## Fe2Co2NiPt (space group P4mm), 1/1 SL
r2SCAN results
remark: doubtful: it includes the strain energy of another functional's geometry
formation energy per atom: -0.04 eV per atom

## ordered Mg0.5Zn0.5O (space group P4/mmm)
SevenNet-l3i5 (machine-learned potential) results
average volume per atom: 9.9 A^3/atom